Simulation summary

With transition-state theory on rev-vdW-DF2//r2SCAN+rVV10, we obtain for the reaction [C2H6N]* + MoO2Cl2 → Cl* + [C2H6N]MoO2Cl at a full inhibitor layer of (dimethylamino)trimethylsilane (bound by SiMe3(NMe2) → SiC3H9* + C2H6N*; 0.8 per nm²) on bare a-HfO2 (10 Pa gas pressure, 1.19 nm² cell) (remark: not checked against measurements; from a constrained structure, not a true saddle; in the adsorbed product the ligand only bridges to the surface; one patch of a glass that a learned potential made; with estimated vibrations) a log10 of the net rate per site in s⁻¹, ignoring competing reactions (250 °C) of -1.0, a log10 of the net rate per site in s⁻¹, ignoring competing reactions (400 °C) of -0.8 and a log10 of the net rate per site in s⁻¹, ignoring competing reactions (550 °C) of -0.6.
Calculations on Mg on Hf's site in a stack of monoclinic HfO2(001) between Ti3AlC(001) electrodes (2.9 Å from the electrode surface plane at interface 1, coordinated by 6 O, 7.5×10¹³ cm⁻²) with HSE06 (remark: one site in one model; run without spin) yield a number of Bader electrons that the electrode gains from the defect of -0.32 and a Bader charge of the Mg atom of 1.76 e.
With PBEsol + Boltzmann transport with a constant mean free path, we obtain for HfI3 [P6_3/mcm, no. 193] (structure optimized with r2SCAN) (remark: not checked against measurements; without dispersion, so weakly bound layers or chains may lie too far apart) a transverse orbital magnetoresistance Δρ/ρ (averaged over three axes, with field times mean free path at 100 T nm) of 0.58 %, a transverse orbital magnetoresistance Δρ/ρ (averaged over three axes, with field times mean free path at 1000 T nm) of 28 %, a longitudinal orbital magnetoresistance Δρ/ρ (averaged over three axes, with field times mean free path at 100 T nm) of 0.13 % and a longitudinal orbital magnetoresistance Δρ/ρ (averaged over three axes, with field times mean free path at 1000 T nm) of 4.0 %.
Calculations on V_OH defect (one H inside an O vacancy) in a-In-Ga-Zn-O with In:Ga:Zn = 5:1:6 (charge state 0, H–Zn bonds 1.75 and 1.87 Å, H–In bond 2.24 Å, shortest H–O distance 2.48 Å) with r2SCAN (remark: a learned potential made the glass) yield a Bader charge of H of -0.40 e.